Computed values

crystal & space group & method & result \\
\hline
NaTl$_2$PO$_4$ & No. 11 & r2SCAN meta-GGA & net magnetic moment 0.0 μB per atom \\
300 °C-grown SnS + 10% SnSe alloy (anion share 0.85, Na dopant at 10^20.05 atoms/cm³) & - & VASP (PBEsol with hybrid band edges) & log10 of the holes per cm³ 20.05; log10 of the compensating charge per cm³ 15.59; log10 of the solubility per cm³ 19.60; supersaturation 0.132 eV \\